Calculated properties

PBEsol gives La₂SeSO₂ (Cmc2₁) (remark: doubtful) an electron effective mass m* of 0.47 m₀.

HSE06 gives HgZn₂SSe₂ (010) (Cm) (slab thickness = 8.0 Å) a nearest-neighbor distance averaged over all atoms of 2.381 Å, a distance between the top and bottom atomic planes of the slab of 6.668 Å and a closest atom–atom distance of 2.271 Å.

PBEsol gives a neutral B vacancy (site 1 of 2) in La₃B₄ (Immm) (B-rich limit, 35-atom supercell) an energy of formation of 1.98 eV.

MACE-MPA-0 (machine-learned potential) gives a neutral Hf-on-Pb antisite in Sc2PbHfO6 (R3) (40-atom cell, from the pure elements) an energy of formation of -4.09 eV.

r2SCAN+rVV10 gives a Cd atom occupying an Ag lattice site (site 13 of 17) in Ag₁₇Cu₃ (P1) (1 in every 34 substituted) a DOS near EF (about ±0.4 eV) of 0.244 states/eV per atom.

r2SCAN predicts that a N atom occupying an O lattice site (site 1 of 3) in Sr₃V₂O₅H₂ (Immm) (10% N substitution) (remark: not the ground state) has a lattice parameter along the a axis of 3.660 Å, a b-axis length of 3.899 Å, a c of 20.64 Å, a mean dopant-site bond length (CN = 2) of 1.875 Å and a volume change per atom of -0.294 %.

HSE06 predicts that a Ni atom occupying an Al lattice site in Y₃ZnAl₂ (P4/mmm) (1 in every 8 substituted) has a DOS near EF (about ±0.4 eV) of 0.462 states/eV per atom.

r2SCAN gives NbB₄ (C2/m) a bulk modulus K of 250 GPa.

HSE12 predicts that Bi substituting for Ge in GeSi6C (Amm2) (1 in 4) has a DOS near EF (about ±0.4 eV) of 0.094 states/eV per atom.

r2SCAN predicts that Fe2Co3Pt (P-3m1) has a DOS near EF (about ±0.4 eV) of 0.679 states/eV per atom, an electron spin polarization in an energy window around EF of -61.09 % and a largest atomic spin magnetic moment of 3.081 μB.

mBEEF gives a Sb atom occupying a Si lattice site in Co₃Si₂ (P3̄m1) (1 in every 12 substituted) (remark: doubtful: it includes the strain energy of another functional's geometry) a substitutional energy of 2.18 eV.

r2SCAN+SOC predicts that Y5Au4Al (P4/mmm) (remark: doubtful: it includes the strain energy of another functional's geometry) has a heat of formation of -0.86 eV per atom.

PBEsol predicts that a (100) slab of CaScSe₂ (~8 Å slab cut parallel to the {110} planes of the cubic parent structure) has a DOS near EF (about ±0.2 eV) of 0.423 states/eV per atom.

SG4 predicts that Mg substituting for Sn (site 1 of 2) in Au3In4Sn2 (P3m1) (1 in 8) has a DOS near EF (about ±0.4 eV) of 0.332 states/eV per atom.

HISS gives ThCd₂ (P6/mmm) (remark: doubtful) a DOS near EF (about ±0.2 eV) of 0.703 states/eV per atom and an average Fermi velocity of 4.999 10⁵ m/s.

PBEsol gives Cr₃PtN (R3̄m) (remark: not the ground state; doubtful) a DOS near EF (about ±0.4 eV) of 1.250 states/eV per atom.